formula	case	functional	remark	Δω_harm (¹⁴N → ¹⁵N at an N site 1.70 Å from the defect Be) [cm^-1]
α-gallium nitride	substitutional phosphorus on the nitrogen site next to beryllium at an interstitial site (P_N–Be_i), charge +2, Cs symmetry, local vibrational mode: the 6th highest of 6, in a phonon gap	r2SCAN	its lab check passed, but had no case like this	-5.5